DFT results

An O atom (bonded to 2 In and 1 Zn; 2.79 Å from the defect) at an O vacancy holding one H (charge -1; as H on metal; the missing O was bonded to 1 In, 2 Ga and 1 Zn; nearest metals Zn at 1.6 Å, In at 2.0 Å, Ga at 2.3 Å, In at 3.2 Å and Ga at 3.4 Å) in amorphous InGaZnO$_4$ with a low mass density of 5.24 g cm⁻³ was studied in LAK on r²SCAN geometries (remark: such values missed their lab check; a learned potential made the glass; it may ionize in a larger cell; metals trap two of the electrons, and in HSE06 such forms are almost never as stable as charge +1), where its quadrupole coupling C_Q of ¹⁷O equals 3.98 MHz.

Within HSE06 on r²SCAN geometries, an O atom (bonded to 2 In and 1 Ga at 1.84 to 2.18 Å) in amorphous In-Ga-Zn oxide (In:Ga:Zn = 4:1:1) (defect-free, quenched sample 3) (remark: such values missed their lab check; a learned potential made the glass) is found to have a quadrupole coupling C_Q of ¹⁷O of 6.52 MHz.

An O atom (bonded to 2 In, 1 Ga and 1 Zn; 2.68 Å from the defect) at interstitial H (charge -1; as H on metal; nearest metals Ga at 1.8 Å, In at 2.1 Å, Zn at 2.6 Å, Zn at 2.7 Å and In at 3.0 Å) in amorphous phase of In-Ga-Zn-O with 2:1:1 cation stoichiometry was studied in LAK on r²SCAN geometries (remark: such values missed their lab check; a learned potential made the glass; usually not the lowest form at this charge), where its quadrupole coupling C_Q of ¹⁷O equals 3.24 MHz.

An O atom (bonded to 2 Ga and 2 Zn; 2.99 Å from the defect) at an O vacancy (charge 0; the missing O was bonded to 1 In, 2 Ga and 1 Zn; nearest metals Ga at 1.7 Å, Ga at 1.7 Å, Zn at 1.8 Å, In at 2.7 Å and Ga at 3.2 Å) in amorphous In-Ga-Zn oxide (In:Ga:Zn = 1:3:6) was studied in HSE06 on r²SCAN geometries (remark: such values missed their lab check; a learned potential made the glass; the sign means little, as η is near 1), where its quadrupole coupling C_Q of ¹⁷O equals 2.90 MHz.

Within HSE06 on r²SCAN geometries, an O atom (bonded to 2 In and 1 Ga at 1.80 to 2.24 Å) in amorphous phase of In-Ga-Zn-O with 4:2:3 cation stoichiometry (sample 3, generated by quenching, no defect introduced) (remark: such values missed their lab check; a learned potential made the glass) is found to have a quadrupole coupling C_Q of ¹⁷O of 5.19 MHz.

Within r²SCAN, an O atom (bonded to 4 In; 2.25 Å from the defect) at an O vacancy (charge +2; the missing O was bonded to 2 In and 1 Ga; nearest metals In at 2.1 Å, In at 2.4 Å, Ga at 2.6 Å, Ga at 3.6 Å and In at 3.7 Å) in amorphous In-Ga oxide (In:Ga = 1:1) (remark: such values missed their lab check; a learned potential made the glass; includes a lasting rearrangement of the glass) is found to have a quadrupole coupling C_Q of ¹⁷O of 2.08 MHz and a field-gradient asymmetry η of 0.36.

Within LAK on r²SCAN geometries, an O atom (bonded to 2 In and 1 Ga; 2.96 Å from the defect) at interstitial H (charge -1; as a hydroxyl; nearest metals Ga at 2.4 Å, Ga at 2.5 Å, Ga at 2.5 Å, Ga at 2.7 Å and In at 3.3 Å) in amorphous In-Ga-Zn oxide (In:Ga:Zn = 1:3:2) (remark: such values missed their lab check; a learned potential made the glass; it may ionize in a larger cell; metals trap two of the electrons, and in HSE06 such forms are almost never as stable as charge +1) is found to have a quadrupole coupling C_Q of ¹⁷O of 4.59 MHz.

An O atom (bonded to 2 In, 1 Ga and 1 Zn; 3.17 Å from the defect) at an O vacancy holding one H (charge +1; as H on metal; the missing O was bonded to 2 In and 2 Zn; nearest metals In at 1.9 Å, Zn at 2.5 Å, In at 2.6 Å, Zn at 3.0 Å and Zn at 3.4 Å) in amorphous phase of In-Ga-Zn-O with 1:1:2 cation stoichiometry was studied in LAK on r²SCAN geometries (remark: such values missed their lab check; a learned potential made the glass), where its quadrupole coupling C_Q of ¹⁷O equals 3.88 MHz.

Within r²SCAN, an O atom (bonded to 3 In and 1 Ga; 3.25 Å from the defect) at an O vacancy (charge 0; the missing O was bonded to 2 In, 1 Ga and 1 Zn; nearest metals Ga at 1.5 Å, In at 1.9 Å, Zn at 2.0 Å, In at 2.6 Å and Ga at 3.0 Å) in amorphous phase of In-Ga-Zn-O with 3:1:2 cation stoichiometry (remark: such values missed their lab check; a learned potential made the glass) is found to have a quadrupole coupling C_Q of ¹⁷O of -2.64 MHz and a field-gradient asymmetry η of 0.50.

An O atom (neighbours Ga at 1.86 Å (which has 4 O), Ga at 1.88 Å (5 O), Ga at 2.00 Å (6 O); H at 2.19 Å; 2.19 Å from the defect) at an O vacancy holding two H (charge 0; as two H on metals; the missing O was bonded to 4 Ga; nearest metals Ga at 1.8 Å, Ga at 2.1 Å, Ga at 2.2 Å, Ga at 2.3 Å and Ga at 3.2 Å) in Ga$_2$O$_3$ (amorphous) was studied in r²SCAN (remark: such values missed their lab check; a learned potential made the glass), where its quadrupole coupling C_Q of ¹⁷O equals 5.13 MHz and its field-gradient asymmetry η equals 0.42.

Within HSE06 on r²SCAN geometries, an O atom (bonded to 3 In; to 4 In without the defect; 1.83 Å from the defect) at an O vacancy (charge +2; the missing O was bonded to 4 In; nearest metals In at 2.1 Å, In at 2.2 Å, In at 2.3 Å, In at 2.3 Å and In at 3.4 Å) in In-Zn-O in the amorphous phase (In:Zn at. ratio 5:1) (remark: such values missed their lab check; a learned potential made the glass; includes a lasting rearrangement of the glass) is found to have a quadrupole coupling C_Q of ¹⁷O of 4.97 MHz.

Within HSE06 on r²SCAN geometries, an O atom (of a hydroxyl; neighbours Zn at 1.96 Å (which has 4 O), In at 2.20 Å (4 O), In at 2.23 Å (6 O); H at 0.992 Å; 0.99 Å from the defect) at interstitial H (charge -1; as a hydroxyl; nearest metals Zn at 2.5 Å, Ga at 2.6 Å, In at 2.8 Å, In at 2.9 Å and In at 3.0 Å) in amorphous phase of In-Ga-Zn-O with 2:3:1 cation stoichiometry (remark: such values missed their lab check; a learned potential made the glass; metals trap two of the electrons, and in HSE06 such forms are almost never as stable as charge +1; includes a lasting rearrangement of the glass) is found to have a quadrupole coupling C_Q of ¹⁷O of -4.80 MHz and a field-gradient asymmetry η of 0.10.

An O atom (bonded to 2 In and 2 Zn at 1.99 to 2.19 Å) in amorphous In-Ga-Zn oxide (In:Ga:Zn = 5:1:6) (defect-free, quenched sample 3) was studied in HSE06 on r²SCAN geometries (remark: such values missed their lab check; a learned potential made the glass; the sign means little, as η is near 1), where its quadrupole coupling C_Q of ¹⁷O equals 3.45 MHz.

An O atom (bonded to 2 Ga and 1 Zn at 1.85 to 2.01 Å) in amorphous In-Ga-Zn oxide (In:Ga:Zn = 1:1:4) (defect-free, quenched sample 1) was studied in LAK on r²SCAN geometries (remark: such values missed their lab check; a learned potential made the glass), where its quadrupole coupling C_Q of ¹⁷O equals 4.00 MHz.

An O atom (bonded to 3 In at 2.08 to 2.19 Å) in In$_2$O$_3$ (amorphous) (sample 2, generated by quenching, no defect introduced) was studied in r²SCAN with semicore states (remark: such values missed their lab check; a learned potential made the glass), where its quadrupole coupling C_Q of ¹⁷O equals 5.95 MHz.

An O atom (bonded to 3 In and 1 Ga; 3.27 Å from the defect) at an O vacancy (charge 0; the missing O was bonded to 1 In and 2 Ga; nearest metals In at 1.7 Å, Ga at 1.8 Å, Ga at 2.5 Å, Ga at 3.3 Å and In at 3.4 Å) in In-Ga-O in the amorphous phase (In:Ga at. ratio 2:1) was studied in r²SCAN (remark: such values missed their lab check; a learned potential made the glass; includes a lasting rearrangement of the glass), where its quadrupole coupling C_Q of ¹⁷O equals -2.51 MHz and its field-gradient asymmetry η equals 0.83.

Within LAK on r²SCAN geometries, an O atom (bonded to 2 In and 1 Ga; 3.66 Å from the defect) at interstitial H (charge -1; as H on metal; nearest metals In at 1.9 Å, In at 2.0 Å, Ga at 2.6 Å, Ga at 3.1 Å and In at 3.1 Å) in amorphous phase of In-Ga-Zn-O with 2:2:1 cation stoichiometry (remark: such values missed their lab check; a learned potential made the glass; usually not the lowest form at this charge) is found to have a quadrupole coupling C_Q of ¹⁷O of 4.17 MHz.

An O atom (bonded to 2 In and 1 Ga; 3.06 Å from the defect) at interstitial H (charge -1; as a hydroxyl; nearest metals In at 2.6 Å, Ga at 2.7 Å, In at 2.7 Å, In at 2.7 Å and In at 2.8 Å) in amorphous phase of In-Ga-Zn-O with 10:1:1 cation stoichiometry was studied in LAK on r²SCAN geometries (remark: such values missed their lab check; a learned potential made the glass; it may ionize in a larger cell; metals trap two of the electrons, and in HSE06 such forms are almost never as stable as charge +1), where its quadrupole coupling C_Q of ¹⁷O equals -3.31 MHz.

An O atom (bonded to 2 In and 2 Zn at 2.01 to 2.23 Å) in In-Zn-O in the amorphous phase (In:Zn at. ratio 1:2) (sample 2, generated by quenching, no defect introduced) was studied in HSE06 on r²SCAN geometries (remark: such values missed their lab check; a learned potential made the glass), where its quadrupole coupling C_Q of ¹⁷O equals 6.57 MHz.